First-principles data

HfPd2Ag in I4/mmm, No. 139 was studied in DFT (PBEsol) (remark: without LO-TO splitting), where its highest Γ-point phonon frequency equals 182 cm-1.
Within optPBE-vdW, A15 V3Ga (remark: without LO-TO splitting) is found to have a highest Γ-point phonon frequency of 250 cm-1.
VCo2Zn in P4/mmm, No. 123 (+1.5% shear, axes [110] and [001]) was studied in DFT (PBEsol) (remark: without LO-TO splitting), where its highest Γ-point phonon frequency equals 293 cm-1.
ordered Sn0.25Ge0.75Se0.75Te0.25 in Pm, No. 6 ((001) in-plane biaxial strain of -0.8%) was studied in rVV10 (remark: without LO-TO splitting), where its highest Γ-point phonon frequency equals 204 cm-1.